Task: estimate the HSE06 ΔSCF on r2SCAN+rVV10 geometries result for a surface Zr atom (bonded to 6 O, and to N of the adsorbate; 1.0 Å below the adsorbate-free surface's top heavy atom) beside the adsorbed product of the step O-H* + Hf(NMe2)4 → O-Hf(NMe2)3* + HNMe2 on hydroxylated m-ZrO₂(001) at a bridging OH coverage of 7.5 nm⁻² (coverage 0.93 per nm²) (remark: its lab check passed, but had no case like this; the product may have lower forms; less sure for a transition metal in a compound).
Answer: core-level Zr 3d5/2 binding-energy shift (relative to the substrate's own line) -0.13 eV